1. hydroxylated monoclinic HfO$_2$(001), with 7.6 bridging OH per nm², reaction O-H* + SiH2(NEt2)2 → O-SiH2(NEt2)* + HNEt2 (first ligand exchange), calculated in a cell of 1.06 square nanometers: RPBE//r2SCAN+rVV10 (remark: r2SCAN+rVV10 missed its lab check on barriers) overall barrier (largest rise from any state to a later one, desorption included) 0.95 eV